DFT results

B3LYP-D4/C-PCM with no outer waters predicts that [RuO4(OH)]- in aqueous media (distorted trigonal bipyramidal, singlet) has a harmonic frequency of the highest-energy normal mode of 3787 cm⁻¹.
harmonic transition-state theory on optB88-vdW//rev-vdW-DF2 gives the elementary step NH* → H* + N* on NH/Ru(0001) (9.8 NH nm⁻² preadsorbed) (in-plane cell area 1.02 nm²) (remark: the same calculation in rev-vdW-DF2 missed its lab check on clean surfaces' barriers; the layer rearranges into a higher form than its reference, and a lower one may exist) a log10 k_fwd (s⁻¹) at 200 °C of 2.2, a log10 k_fwd (s⁻¹) at 300 °C of 4.2, a log10 k_fwd (s⁻¹) at 400 °C of 5.6 and a log₁₀(k_−1/s⁻¹), reverse step, per site with θ = 1 for each reacting adsorbate, T = 300 °C of 6.7.
r2SCAN+rVV10//rev-vdW-DF2 predicts that the loss of one H atom from adsorbed CH3CC to the Ni/Si-terminated NiSi(111) surface, leaving CH2CC* and H* (remark: not checked against measurements) has a ΔEr (each adsorbed species calculated separately) of -0.50 eV.
harmonic transition-state theory on r2SCAN+rVV10//rev-vdW-DF2 predicts that the elementary step CH4* + * → CH3* + H* on Mo(321) (remark: the same calculation in rev-vdW-DF2 missed its lab check on barriers) has a log10 k_fwd (s⁻¹) at 200 °C of 7.8, a log10 k_fwd (s⁻¹) at 300 °C of 8.5, a log10 k_fwd (s⁻¹) at 400 °C of 8.9, a log₁₀(k_−1/s⁻¹), reverse step, per site with θ = 1 for each reacting adsorbate, T = 300 °C of -0.5 and a base-10 logarithm of the reactive sticking coefficient at 300 °C of -2.6.